Calculated properties

bulk GaSb (F-43m) in which 3.12% of the antimony sites are occupied by phosphorus (impurity density 5.5×10²⁰ cm⁻³), neutral dopants in a periodic supercell, lattice constants fixed at the undoped r2SCAN+rVV10 values, without SOC
functional: LAK on r2SCAN geometries
remark: not checked against measurements
conduction band edge shift ΔEc on doping (lowest split level): -0.171 eV
spectral weight of the lowest level of the split conduction band edge: 64 %
dopant-induced shift of the second-lowest CBM sublevel: 0.095 eV
spectral weight of the second-lowest CBM-derived level: 33 %

gaseous ScH(NEtMe)2, name: bis(ethylmethylamido)hydridoscandium
functional: B2GP-PLYP-D3(BJ)//ωB97X-D3(BJ)
remark: not checked against measurements
vertical ionization energy: 7.85 eV
first adiabatic ionization energy (cation relaxes to a rearranged structure): 7.13 eV
electron affinity (adiabatic): 0.28 eV
vertical detachment energy of the anion: 0.50 eV

decomposition of C2H2* to CHC* + H* on Ru/Si-terminated RuSi(110) in the CsCl structure type, preloaded with 14.4 Si/nm², slab cell with a surface area of 0.97 nm²
functional: r2SCAN+rVV10//rev-vdW-DF2
remark: the same calculation in rev-vdW-DF2 missed its lab check on clean surfaces' barriers; the surface itself rearranges; an adsorbed state may be short-lived; the barrier may be too high, as the path starts above the reactants' lowest state; the barrier may be too low, as DFT didn't follow the whole path
activation energy (Ea) relative to the adsorbed reactant state: 1.96 eV

amorphous indium gallium zinc oxide with an atomic ratio of In:Ga:Zn = 2:3:1, O atom (bonded to 1 In, 1 Ga and 1 Zn; 2.82 Å from the defect) at an O vacancy (charge 0; the missing O was bonded to 2 In and 1 Ga; nearest metals Ga at 1.5 Å, In at 1.7 Å, In at 2.5 Å, Ga at 2.8 Å and Zn at 3.1 Å)
functional: r²SCAN
remark: not checked against measurements; a learned potential made the glass; with the core hole its sign may differ
ΔEB(O 1s, initial state) with respect to the pristine-film O average: -0.17 eV
initial-state oxygen 1s core-electron binding energy minus that of the same atom without the defect: 0.18 eV

a-InZnO (In:Zn = 1:1), O atom (bonded to 2 In and 2 Zn; 3.27 Å from the defect) (the lower in coupling of 2 such) at an O vacancy with one H 4.2 Å away (charge +1; as H on metal; the missing O was bonded to 3 In and 1 Zn; the metals nearest to the vacant site are In at 2.0 Å, In at 2.3 Å, In at 2.5 Å, Zn at 2.6 Å and Zn at 2.6 Å)
functional: HSE06 on r2SCAN geometries
remark: such values missed their lab check; a learned potential made the glass; the sign means little, as η is near 1
¹⁷O QCC (C_Q): 1.83 MHz

oxygen interstitial close to the amorphous La2O3/amorphous SiO2 interface, 3.3 Å from interface 1 in a-La2O3, coordinated by 3 La and 1 O in the 0 charge state and by 4 La in the -2 charge state
functional: HISS
remark: one site in one model; a metastable level in HSE06; the defect moves or rebonds away from this site; not converged with the cell's size; the same calculation in HSE06 missed its lab check
thermodynamic charge-state transition energy (-1/-2) measured from the valence band top of amorphous La2O3: 1.73 eV

AlN (wurtzite), Ca content 8.33% and Zr content 8.33% of cation sites, (0001) film biaxially strained by -1%, one Al40Ca4Zr4N48 SQS, P reversal in 48 f.u., lowest path found, path unconstrained
functional: HSE06 on r2SCAN+rVV10 geometries
theoretical bandgap energy (at the transition state): 3.68 eV

H loss from SiH3Cl* to give SiH2Cl* and H* on the Si-terminated (112) facet of tetragonal-phase WSi2 already carrying 8.0 Cl adatoms per nm², slab cell with a surface area of 1.24 nm²
functional: rev-vdW-DF2
remark: this method missed its lab check on clean surfaces' barriers; the surface itself rearranges; the layer rearranges into a lower form than its reference; the layer rearranges into a higher form than its reference, and a lower one may exist; the layer has a lower arrangement that the search missed; may include a further rebuilding of the surface
ETS − E(separately adsorbed products): 1.25 eV

O interstitial near the Si(111) interface with SiO2, 0.9 Å into the Si from interface 1, bonded to 2 Si at charge 0, Fermi level at the VBM of Si, against O2 molecules
functional: HSE
remark: one site in one model; the defect moves or rebonds away from this site; not checked against measurements
defect formation energy in charge state 0: -3.23 eV

H-terminated Si0.5Ge0.5(100)-(2×1) (one H per dimer atom), band of the symmetric N-C stretch of CH3 bonded to N (3 modes per cell) at the reacting site after the step Si-H* + Hf(NMe2)4 → Si-Hf(NMe2)3* + HNMe2, 1.2 nm² per periodic cell
functional: r2SCAN+rVV10
remark: one random arrangement of the alloy; the product may have lower forms
average interatomic distance in the bonds that stretch: 1.450 Å
Cartesian harmonic force constant k coupling the two atoms along their bond: 20.2 eV/Å²
assigned motion's contribution to the vibrational band: 76 %

amorphous indium gallium zinc oxide with an atomic ratio of In:Ga:Zn = 5:1:6, Zn atom (bonded to 4 O; 3.73 Å from the defect) at an O vacancy (charge 0; the missing O was bonded to 2 In and 2 Zn; nearest metals In at 1.8 Å, In at 1.9 Å, Zn at 2.0 Å, Zn at 2.6 Å and Ga at 3.7 Å)
functional: r²SCAN
remark: not checked against measurements; a learned potential made the glass; with the core hole its sign may differ
ΔEB(Zn 1s, initial state) with respect to the pristine-film Zn average: 0.14 eV
initial-state zinc 1s core-electron binding energy minus that of the same atom without the defect: 0.01 eV

bare Cu(111) surface, C atom (in a molecule with no bond to the surface; bonded to H, N and C; one of 2 alike) of intact adsorbed pyrrole, adsorbate coverage of 1.14 per nm²
functional: r2SCAN on r2SCAN+rVV10 geometries
remark: a charge-transfer final state, so the main line may lie higher
Bader charge on C in the core-hole state, including the charge of the hole: -0.80 e
Bader electron gain ΔN of the adsorbate in response to core ionization (overestimates the transferred charge): 0.55

alpha-Al2O3, Ge-vacancy pair (Ge_Al–v_O), M_tot = 1 μ_B at q = +2, M_tot = 0 μ_B at q = +1
functional: HISS
remark: one charge is never the lowest (negative U); such barriers missed their lab check, and real ones can be far lower
electron capture barrier from Marcus theory (initial charge state +2): 2.49 eV
classical activation energy for hole capture at charge +1, from the CC diagram: 0.11 eV
Marcus hole-capture barrier, q = +1: 0.10 eV

In2O3(111) (bixbyite, clean surface), Cl atom (bonded to Hf, and to In of the surface) of intact adsorbed HfCl4, adsorbate coverage of 0.56 per nm²
functional: r2SCAN+rVV10
remark: partly dissociated, with a bond stretched by over 18%; at best metastable, as a reacted form is lower
bonded Cl–Hf distance: 2.88 Å
bond length between adsorbate Cl and surface In: 2.66 Å
height above the topmost non-hydrogen atom of the adsorbate-free surface: 0.9 Å

monoclinic O2Zr (P21/c, #14), Mg-Sc pair (Mg_Zr–Sc_Zr), net charge -1 e
functional: r²SCAN
mean Bader charge on the 2 O atoms in the lower-valued of 2 groups at 3.1 Å from the defect centre: -1.33 e
q_Bader(O) for one atom 3.1 Å from the defect center (higher of 2 distinct values at this distance): -0.77 e
Q_O (Bader, single atom at r = 3.2 Å from the defect centre): -1.32 e
Q_O (Bader, single atom at r = 3.8 Å from the defect centre): -1.35 e
Q_O (Bader, single atom at r = 3.9 Å from the defect centre): -1.38 e
Q_Zr (Bader, single atom at r = 4.4 Å from the defect centre): 2.65 e

α-cristobalite SiO2(101) slab terminated by 4.9 single Si–OH groups per nm² of surface, etch step (*CH2)Si(CH3)3 + H2O(g) → *CH3 + Si(CH3)3(OH)(g) (H2O breaking the last Si-C back bond), A_cell = 1.63 nm²
functional: RPBE//r2SCAN+rVV10
remark: r2SCAN+rVV10 missed its lab check on barriers
forward barrier from the adsorbed state: 2.22 eV
E(TS) − E(separated reactants): 1.97 eV
ΔE‡_rev (adsorbed products → TS): 3.02 eV

bcc W Σ17(530)/[001] symmetric tilt GB with Cl solute atoms, substitutional at W site, 3.42 solute atoms/nm²
functional: PBEsol + Landauer transport
remark: the same calculation in r2SCAN missed its lab check on pure metals' clean boundaries; the solute changed the boundary's structure; may not be converged
ΔRA relative to the clean boundary: 0.29 fΩ m²
RA product: 1.68 fΩ m²
mean electron reflection probability: 60.8 %
area-normalised Landauer conductance, G/A: 0.3611 ×10¹⁵ S/m²

antiferrodistortive O3SrTi, Al-vacancy pair (Al_Ti–v_O), charge +2, spin 1/2, on the O site with 4 Sr and 2 Ti at a mean 2.49 Å, about C1 symmetry, nucleus: Sr with 11 O at 2.63 to 2.88 Å, 2.78 Å from the atom with the most spin, mean of 2 alike
functional: HSE
remark: some of the distortion may be the host's own; the isotropic part lacks core polarization
strontium-87 Fermi-contact hyperfine coupling: 0.97 MHz
dipolar hyperfine coupling constant T of ⁸⁷Sr (A∥ = a_iso + 2T): -0.34 MHz

aqueous cleavage of the Si-Si bond of SiH(NH2)2-SiH3 (a cluster model of silicon-rich nitride) by F⁻, 3 additional explicit water molecules, 1 M etchant, associative mechanism
functional: DLPNO-CCSD(T)/CBS//B3LYP-D4 plus ωB97M-V/SMD solvation
remark: this method missed its lab check
ΔG‡ at 25 °C (maximum rise in G from the reactants or any prior minimum): 66.5 kJ mol⁻¹
log10 k (Eyring, per bond, k in s⁻¹, 25 °C, 1 M etchant): 1.1

AlRh (Pm-3m, #221), I at a vacancy trap on the Rh sublattice
functional: r²SCAN
remark: not checked against measurements; the small cell strains the interstitial, raising its energy
log10 of the vacancy concentration per host atom required to trap 50% of the I at 100 °C: -86.1
log10 of the vacancy concentration per host atom required to trap 50% of the I at 400 °C: -47.7
log10 of the vacancy concentration per host atom required to trap 50% of the I at 800 °C: -29.8

excess Ag atom in non-crystalline GeSe2, Fermi level at the middle of the band gap
functional: DD-PBE0 on r2SCAN geometries
remark: not checked against measurements; a learned potential made the glass; no lower charge was tried; the guest binds to a flaw of the glass in some cells
preferred charge state: -1 e

gas-phase dissociation SiCl4(NHMe2) → SiCl4 + HNMe2
functional: CCSD(T)//ωB97X-D3(BJ)
remark: not checked against measurements
bond dissociation energy at 0 K: 0.20 eV

near-interface Ga vacancy, Al2SiO5 on (0001) GaN, 6.1 Å into GaN from interface 1, Ga-face GaN (0001) / Al2SiO5, 4-fold N coordination
functional: TASK
remark: one site in one model; a metastable level in HSE06; the defect moves or rebonds away from this site; not converged with the cell's size; the same calculation in HSE06 missed its lab check
Fermi level position above the GaN VBM where the stable charge state changes between +3 and 0: 0.39 eV

the reaction Mo(CH2CHCH2)Cp(CO)2* → MoCp(CO)2* + CH2CHCH2* on Mo(321) precovered with 1.8 (Cp) per nm², 1.67 nm² cell
functional: optB88-vdW//rev-vdW-DF2
remark: the same calculation in rev-vdW-DF2 missed its lab check on clean surfaces' barriers; the barrier may be far too high, as the path may not begin at the reactant's lowest pose; the clean surface was searched harder than the layer; DFT didn't follow the whole path; the clean surface's value is doubtful
ETS(covered) − ETS(clean), both relative to the gas phase: 0.44 eV

polar orthorhombic (Pca21) Hf0.75Zr0.25O2 with Ti on 3.12% of the cation sites, stress-free, one quasi-random Hf23Zr8TiO64 cell
functional: r2SCAN+rVV10
remark: not checked against measurements
a-axis length: 5.236 Å
b-axis lattice constant: 5.020 Å
c: 5.046 Å

gaseous TaF4(OSiMe3), name: tetrafluoro(trimethylsiloxo)tantalum
functional: binary-encounter-Bethe (BEB) theory on G0W0 levels//ωB97X-D3(BJ)
remark: not checked against measurements
total electron impact ionisation cross-section at 12 eV: 0.0887 Å²
total electron impact ionisation cross-section at 15 eV: 0.942 Å²
total electron impact ionisation cross-section at 20 eV: 5.14 Å²
total electron impact ionisation cross-section at 30 eV: 12.1 Å²
total electron impact ionisation cross-section at 50 eV: 18.7 Å²
total electron impact ionisation cross-section at 70 eV: 20.9 Å²

clean (2 × 1) Si(001) surface, band of the rock of BH2 bonded to Si and Sn (one mode per cell) at the reacting site after the step BH3(g) → BH2* + H* (at the two atoms of one dimer (bare Si and bare Sn)), 2.4 nm² per periodic cell
functional: r2SCAN+rVV10
remark: the product may have lower forms
harmonic vibrational frequency: 548 cm^-1
harmonic wavenumber ν̃ of the deuterated analogue (D instead of H): 413 cm^-1

a rearranged form of fluorinated hexagonal La2O3(0001), with F, after replacing 0.8 O per nm² by 2 F each, 1.20 nm² cell
functional: r2SCAN+rVV10
back-bond scission count per cell: 0

a-SiO_x with x = 1.5 (simulation cell: Si44O66), reaction Si-Si + HCl → Si-Cl + H-Si of one molecule with one Si-Si bond, reaction at the bond whose TS lies lowest of those examined
functional: r2SCAN+rVV10
remark: barely checked against measurements; the glass is a bond-switching model; probably about 0.2 eV too low, to judge by coupled cluster on molecules
E_act with respect to the molecule's most favorable state next to the bond: 1.13 eV

interstitial O near the interface of amorphous HfO2 on amorphous InGaZnO4, 6.9 Å into the amorphous InGaZnO4 from interface 2, bonded to 1 In + 1 O + 1 Zn at charge 0, bonded to 1 Ga + 3 Zn at charge -2, Fermi level at the VBM of amorphous InGaZnO4, against O2 molecules
functional: r²SCAN
remark: one site in one model; includes a wider rearrangement of the stack; not checked against measurements
defect formation energy in charge state -1: 2.20 eV

H/Ni2Al3(10-11) adlayer system with atomic H on the Al termination, slab cell with a surface area of 1.21 nm²
functional: rev-vdW-DF2
remark: not checked against measurements; the surface itself rearranges
mean formation energy per adsorbate at 14.9 per nm², against H2(g): -0.12 eV
mean formation energy per adsorbate at 16.5 per nm², against H2(g): -0.10 eV
mean formation energy per adsorbate at 20.7 per nm², against H2(g): -0.06 eV

antiparallel bilayer of Sb2Te3 in AbCaB CbAcB stacking, registry given bottom first, anions in caps
functional: optB86b-vdW
remark: not checked against measurements; sensitive to the choice of valence shells
d_int (distance between the layers' facing atomic planes): 2.899 Å